First-principles data

Q: What does optB88-vdW give for Rb substituting for Sr in SrIn2SnO6 (R3) (1 in 4)?
A: The net spin moment of the cell is 1 μB and the largest spin moment on one atom is 0.155 μB.

Task: estimate the DFT (r2SCAN) result for a neutral As-on-In antisite (next to 3 As and 1 Sb) in In8As7Sb (P-4m2) (32-atom cell, from the pure elements).
Answer: defect formation energy 1.9 eV

Task: estimate the BLYP result for monoclinic Y3Se (C2/m, monoclinic).
Answer: theoretical band gap 0.0 eV

Task: estimate the r2SCAN+D3(BJ) result for a (1 0 0)-oriented surface of tetragonal Sn2BeMgAs4 (I-4, tetragonal) (11.6 Å thick film).
Answer: surface energy 1.0 J/m²

Task: estimate the HSEsol result for V5Al3 (I-4m2).
Answer: density of states within about 0.2 eV of the Fermi level 0.414 states/eV per atom

Q: What does OFR2 give for CaHf2Ni9 (C2/m)?
A: The density of states within about 0.4 eV of the Fermi level is 1.016 states/eV per atom, the spin polarisation near the Fermi level is -12.56 % and the largest spin moment on one atom is 0.167 μB.

Q: What does DFT (PBEsol) give for a (11-20)-oriented surface of rhombohedral Co3Fe (R-3m, rhombohedral) (7.4 Å thick film)?
A: The surface energy is 2.9 J/m².

Q: What does hybrid DFT (HSE06) give for a (1 1 0)-oriented surface of cubic ZnRh2Ge (Fm-3m, cubic) (6.3 Å thick film) (remark: doubtful: it includes the strain energy of another functional's geometry)?
A: The surface energy is 1.3 J/m².